At the DFT (r2SCAN) level, Ca2Rh3CuSn4 in No. 115 shows a reflectance (450 nm) of 43 %, a reflectance (550 nm) of 56 %, a reflectance (633 nm) of 59 % and a reflectance (650 nm) of 62 %.
At the DFT (r2SCAN) level, SrY2Au2 in No. 127 shows a reflectance (450 nm) of 51 %, a reflectance (550 nm) of 58 %, a reflectance (633 nm) of 62 % and a reflectance (650 nm) of 63 %.
According to DFT (r2SCAN), La3Pd7As4 in No. 12 has a reflectance (450 nm) of 46 %, a reflectance (550 nm) of 44 %, a reflectance (633 nm) of 48 % and a reflectance (650 nm) of 48 %.
At the DFT (r2SCAN) level, V6Mo5Pd in No. 71 shows a reflectance (450 nm) of 58 %, a reflectance (550 nm) of 61 %, a reflectance (633 nm) of 65 % and a reflectance (650 nm) of 65 %.